DFT results

At the r2SCAN+rVV10 level, AgInS2(110) [I-42d] deposited on GaAs(110) [F-43m] shows a W_sep of 1.37 J m-2, a shortest interfacial contact distance of 2.31 Å and an interfacial dipole shift of 0.296 eV.
At the r2SCAN+rVV10 level, Nb5Si3(110) [I4/mcm] deposited on AlAsO4(01-12) [P3_121] (remark: this method failed a lab check: work of separation) shows a W_sep of 2.72 J m-2.
According to r2SCAN+rVV10, Fm-3m Ag(100) on Fm-3m LaS(100) has a W_sep of 1.32 J m-2, a shortest interfacial contact distance of 3.40 Å and a work function of Ag minus that of LaS of 2.30 eV.
At the r2SCAN+rVV10 level, ScPtSb(110) [F-43m] deposited on GaSb(110) [F-43m] shows a W_sep of 1.84 J m-2, a shortest interfacial contact distance of 2.71 Å and an interfacial dipole shift of 0.125 eV.
According to r2SCAN+rVV10, Pm-3m HfIr3(100) on Fm-3m BaS(100) (remark: this method failed a lab check: work of separation) has a W_sep of 1.60 J m-2.
At the r2SCAN+rVV10 level, P-31m Ta2N(10-10) on Fm-3m BaS(100) (remark: this method failed a lab check: work of separation) shows a W_sep of 1.34 J m-2.
According to r2SCAN+rVV10, Cu(111) [Fm-3m] deposited on BaB2Se6(001) [Cmce], fit 2 (remark: this method failed a lab check: work of separation) has a W_sep of 0.936 J m-2.
At the r2SCAN+rVV10 level, BaCu2Se2(100) [Pnma] deposited on BaSnO3(100) [Pm-3m] shows a W_sep of 1.45 J m-2, a shortest interfacial contact distance of 2.60 Å and an interfacial dipole shift of 0.0801 eV.